Calculated properties

AlCu$_{3}$Ni (R3m) was studied in SevenNet-l3i5 (machine-learned potential), where its shear modulus (Hill average) equals 49.56 GPa, its Young's modulus (Hill average) equals 135.2 GPa, its elastic constant C11 equals 247.5 GPa, its elastic constant C12 equals 133.8 GPa, its elastic constant C13 equals 118.8 GPa and its elastic constant C33 equals 249.4 GPa. SnHf$_{4}$S$_{7}$Se$_{3}$ (P3m1) was studied in rVV10, where its calculated widest gap near the Fermi level equals 0.458 eV and its calculated gap between filled and empty levels equals 0.458 eV. Within SevenNet-l3i5 (machine-learned potential), Co$_{4}$WTi$_{5}$ (P4/mmm) (remark: without LO-TO splitting) is found to have a highest zone-center phonon of 244 cm⁻¹. The (10$\bar{1}$1) face of Sn$_{2}$Ni$_{3}$Au$_{2}$ (R$\bar{3}$m) (11.0 Å thick film) was studied in r2SCAN, where its mean distance to the nearest neighbour equals 2.545 Å, its distance between the film's outermost nuclei equals 10.36 Å and its shortest distance between two atoms equals 2.408 Å. Within PBEsol, ZrTiAs2Te2 (Imm2) is found to have a formation energy of -0.85 eV per atom. monoclinic NbAlO$_{4}$ (C2/m) was studied in PBE0@PBE, where its calculated widest gap near the Fermi level equals 6.278 eV and its calculated gap between filled and empty levels equals 6.278 eV. Within SevenNet-0 (machine-learned potential), NiHfMg (P$\bar{6}$2m) is found to have a shear modulus (Hill average) of 10.44 GPa, a Young's modulus (Hill average) of 30.37 GPa, an elastic constant C11 of 114.7 GPa, an elastic constant C12 of 105.2 GPa, an elastic constant C13 of 110.6 GPa and an elastic constant C33 of 118.2 GPa. A two-dimensional crystal of Nb$_{2}$FeS$_{6}$ was studied in PBEsol, where its work function equals 5.64 eV. A (101) film of Sc2O (about 12 Å thick, with Ga for the outermost Sc) was studied in PBEsol, where its density of states within about 0.2 eV of the Fermi level equals 0.629 states/eV per atom. Within SCAN+rVV10, Sn substituting for Ge in Mg2Ir5B2Ge (P4/mbm) (1 in 4) is found to have a density of states within about 0.4 eV of the Fermi level of 0.140 states/eV per atom. Within PBEsol, the (001) surface of CaMgIn (Pnma) (4.4 Å film) is found to have a work function of 3.13 eV. Within r²SCAN+rVV10, the (110) face of HfCu$_{2}$Se$_{2}$Te (C2/m) (7.7 Å thick film) is found to have an ionization energy of 5.46 eV. InHg$_{2}$AgS$_{4}$ (Cm) was studied in PET-MAD-S 1.6+D3(BJ) (machine-learned potential), where its formation energy equals -0.42 eV per atom. Within HSE06, Bi$_{2}$TiZr$_{6}$ (P$\bar{6}$2m) is found to have a density of states within about 0.4 eV of the Fermi level of 0.545 states/eV per atom, a shear modulus (Hill average) of 46.78 GPa, a Young's modulus (Hill average) of 121.3 GPa, an elastic constant C11 of 167.4 GPa, an elastic constant C12 of 82.01 GPa and an elastic constant C13 of 77.36 GPa. The (100) face of SnHfGe$_{2}$O$_{8}$ (Cmmm) (9.7 Å thick film) was studied in HSE06, where its surface energy equals 1.20 J/m². Within PET-OMat-S (machine-learned potential), YPt2Ni3 (P6/mmm) is found to have a bulk modulus of 158 GPa. The (100) face of AuPt$_{2}$ (I4/mmm) (7.0 Å thick film) was studied in r2SCAN, where its density of states within about 0.2 eV of the Fermi level equals 1.012 states/eV per atom. Within optB86b-vdW, Bi3AsSe2 (C2/c) is found to have a density of states within about 0.4 eV of the Fermi level of 0.553 states/eV per atom. Within r2SCAN, Mo substituting for Ti in TiV5Pd2 (P-4m2) (1 in 4) is found to have a lattice constant a of 4.815 Å, a lattice constant c of 4.833 Å, a mean distance from the doped site to its 14 nearest neighbours of 2.798 Å and a change in volume per atom of 0.043 %. Within MS-B86bl, CuCa$_{4}$ (Pm$\bar{3}$m) (remark: doubtful) is found to have a density of states within about 0.4 eV of the Fermi level of 0.980 states/eV per atom. Within HSE06+D3(BJ), a two-dimensional crystal of AlInSe$_{3}$ (R3m) (layer count 1) (remark: doubtful) is found to have an ionization energy of 6.82 eV. Ta3TiVC5 (I4mm) was studied in r²SCAN+SOC, where its density of states within about 0.4 eV of the Fermi level equals 0.382 states/eV per atom. $\mathrm{V_{Ag}}^{0}$ (next to 6 Ag and 6 Al) in Al$_{5}$Ag$_{3}$ (P2/m) (32-atom supercell) was studied in r2SCAN, where its mean outward shift of the defect site's first shell of neighbours equals -0.049 Å and its largest shift of a host atom equals 0.069 Å. Within HSE12s, the (110) surface of Sr4Mg5La (P4/mmm) (8.6 Å film) is found to have a density of states within about 0.2 eV of the Fermi level of 0.962 states/eV per atom. Within MS-PBEl, a (0001) film of Ba (about 14 Å thick, with Sr for the outermost Ba) is found to have a work function of 2.42 eV. The (100) surface of CsRbBi2S4 (C2) (7.8 Å film) was studied in PBEsol, where its electron affinity equals 2.66 eV. Within r2SCAN, Zr$_{2}$CaSrO$_{6}$ (Pmn2$_{1}$) is found to have a volume of 13.5 Å³ per atom. NiV$_{8}$ (I4/mmm) was studied in MEAM (force field), where its lowest optical phonon at the zone centre (negative if imaginary) equals 121.2 cm⁻¹. Within PBEsol, the (0001) surface of Cu6Al (R-3m) (14.3 Å film) is found to have a density of states within about 0.2 eV of the Fermi level of 0.344 states/eV per atom. InTlSr$_{2}$I$_{6}$ (R3) was studied in DD-RSH-CAM, where its calculated widest gap near the Fermi level equals 4.767 eV and its calculated gap between filled and empty levels equals 4.767 eV. $\mathrm{Cl_{O}}$ (site 1 of 2) in SnMn$_{2}$MgO$_{6}$ (R3) (substitution level 1/24) was studied in r²SCAN+rVV10, where its net spin moment of the cell equals 33 μB and its largest spin moment on one atom equals 4.197 μB. Within PBEsol, the (101) face of Cu$_{5}$Rh (P4/mmm) (10.0 Å thick film) is found to have a surface energy of 1.96 J/m².